Simulation summary

With r2SCAN meta-GGA, we obtain for Na2BeSiSe4 [No. 15] a formation energy from the elements of -0.96 eV/atom. With r²SCAN+U, we obtain for zinc platinum tungsten oxide (Zn3PtW4O16) [No. 2] a formation energy from the elements of -1.91 eV/atom.